pristine Cu(111), surface Cu atom (bonded to 9 Cu, and to Si of the adsorbate; level with the adsorbate-free surface's top heavy atom; Cu-Cu 2.47 to 2.55 Å, Cu-adsorbate Si 2.74 Å) beside the adsorbed product of the step SiMe3* → SiMe2* + Me* (earlier: SiMe3(NMe2) dissociates at its bond to NMe2), adsorption density 1.14 nm⁻²
functional: RPBE ΔSCF on r²SCAN+rVV10 geometries
remark: its lab check passed, but had no case like this; the product may have lower forms
copper 2p3/2 electron binding energy below the Fermi level after calibration against a single experimental peak: 932.63 eV
Cu 2p3/2 relative binding energy (substrate line set to zero): -0.18 eV